{"formula": "SbCl4F", "sg": "I-4", "xc": "r2SCAN+D4", "volume [A^3/atom]": 27.1}
{"formula": "CaY2O4", "sg": "Fd-3m", "xc": "PBE0", "computed bandgap energy [eV]": 6.53}
{"formula": "Ba2TiSi2O8", "sg": "P4bm", "case": "temperature: 300", "xc": "PET-OMAD, anharmonic (SCPH), static frequency at 300 K, on a structure that the potential relaxed and DFT didn't", "static frequency of the lowest Γ-point optical phonon at 300 K from SCPH with a machine-learned potential [cm-1]": 35}
{"formula": "Ba2HfTiO6", "sg": "P4mm", "xc": "DFT-HSE06", "static relative permittivity": 42.9, "experiment": "BaHf0.5Ti0.5O3 (alloy, amorphous): static permittivity 18 (film, at 100 kHz, as deposited at 400 C, approximate, capacitance-voltage)"}